Simulation summary

tetragonal LuU<sub>4</sub>O<sub>4</sub>S<sub>5</sub> (I4/mmm) / r2SCAN / colour CIELAB (L*): 54 / colour CIELAB (a*): -2 / colour CIELAB (b*): -4 / colour CIELAB (C*): 4
orthorhombic BaPd<sub>2</sub>In<sub>5</sub> (Immm) / r2SCAN / colour CIELAB (L*): 85 / colour CIELAB (a*): -1 / colour CIELAB (b*): 6 / colour CIELAB (C*): 6
orthorhombic MgPd<sub>5</sub>Zn<sub>6</sub> (Immm) / r2SCAN / colour CIELAB (L*): 82 / colour CIELAB (a*): 6 / colour CIELAB (b*): 18 / colour CIELAB (C*): 19
tetragonal HfTiNi<sub>4</sub>Al<sub>2</sub> (P4/mmm) / r2SCAN / colour CIELAB (L*): 74 / colour CIELAB (a*): -9 / colour CIELAB (b*): 2 / colour CIELAB (C*): 10
tetragonal Ba<sub>2</sub>ZnIn<sub>7</sub> (P-4m2) / r2SCAN / colour CIELAB (L*): 82 / colour CIELAB (a*): 0.00 / colour CIELAB (b*): -3 / colour CIELAB (C*): 3
hexagonal La<sub>2</sub>PdCuSi<sub>2</sub> (P-6m2) / r2SCAN / colour CIELAB (L*): 67 / colour CIELAB (a*): 17 / colour CIELAB (b*): 0.00 / colour CIELAB (C*): 17
LaAu3Ga4 (P4/mmm) / r2SCAN / colour CIELAB (L*): 82 / colour CIELAB (a*): -5 / colour CIELAB (b*): 1 / colour CIELAB (C*): 5
AgAl7 (P-1) / r2SCAN / colour CIELAB (L*): 93 / colour CIELAB (a*): -1 / colour CIELAB (b*): -1 / colour CIELAB (C*): 2
orthorhombic Cu<sub>6</sub>AlGe (Pmm2) / r2SCAN / colour CIELAB (L*): 75 / colour CIELAB (a*): 12 / colour CIELAB (b*): -10 / colour CIELAB (C*): 15
monoclinic Sc<sub>4</sub>Pd<sub>2</sub>Pt<sub>3</sub> (C2/m) / r2SCAN / colour CIELAB (L*): 71 / colour CIELAB (a*): 2 / colour CIELAB (b*): 6 / colour CIELAB (C*): 6
tetragonal Mg<sub>2</sub>NiIn<sub>2</sub> (I4<sub>1</sub>/amd) / r2SCAN / colour CIELAB (L*): 86 / colour CIELAB (a*): 0.00 / colour CIELAB (b*): 0.00 / colour CIELAB (C*): 1
Sc2Ir (Pnma) / r2SCAN / colour CIELAB (L*): 73 / colour CIELAB (a*): 3 / colour CIELAB (b*): 0.00 / colour CIELAB (C*): 3